Compound & System & Method & Remark & Arrhenius activation energy E$_{a}$,des for desorption of the intact molecule, T = 250 °C [eV] & Common logarithm of k$_{des}$ in s⁻¹ for the molecularly adsorbed species leaving intact at 150 °C & Common logarithm of k$_{des}$ in s⁻¹ for the molecularly adsorbed species leaving intact at 250 °C & Common logarithm of k$_{des}$ in s⁻¹ for the molecularly adsorbed species leaving intact at 350 °C \\
\hline
a-SiO$_{2}$ (4.1 OH/nm²) & bis(cyclopentadienyl)ruthenium adsorbed on a full inhibitor layer of butylphosphonic acid (bound by BuPO3H2 + OH* → PC4H10O3* + H2O; 3.4 per nm²), 1.45 nm² cell & transition-state theory on rev-vdW-DF2//r²SCAN+rVV10 & not checked against measurements; one patch of a glass that a learned potential made; the slab has a lower form; with estimated vibrations & 0.62 & 8.9 & 10.3 & 11.3 \\
amorphous Si$_{3}$N$_{4}$ with surface densities of 4.3 NH$_{2}$ and 4.3 NH per nm² & bis(ethylcyclopentadienyl)ruthenium adsorbed on a full inhibitor layer of methanesulfonic acid (bound by MeSO3H + NH2* → CH3SO3* + NH3; 3.4 per nm²), less one molecule per cell,, 1.16 nm² cell & transition-state theory on ωB97M-V//r²SCAN+rVV10 & not checked against measurements; one patch of a glass that a learned potential made; the slab has a lower form; with estimated vibrations & 0.91 & 7.3 & 9.4 & 10.8 \\
amorphous HfO2 with 6.7 OH per nm² & HfCl4 adsorbed on a full inhibitor layer of bis(dimethylamino)dimethylsilane (bound by SiMe2(NMe2)2 + H* → SiC4H12N* + C2H7N; 1.7 per nm²), 1.19 nm² cell & transition-state theory on ωB97M-V//r²SCAN+rVV10 & not checked against measurements; one patch of a glass that a learned potential made; with estimated vibrations & 2.53 & -11.6 & -5.8 & -1.9 \\
clean Ru(0001) surface & (cyclopentadienyl)tris(dimethylamido)hafnium adsorbed on a full inhibitor layer of 2,2,6,6-tetramethyl-3,5-heptanedione (enol) (bound by Hthd → C11H19O2* + ½ H2; 1.9 per nm²), less one molecule per cell,, 1.57 nm² cell & transition-state theory on rev-vdW-DF2//r²SCAN+rVV10 & not checked against measurements; with estimated vibrations & 1.96 & 0.5 & 5.0 & 8.0 \\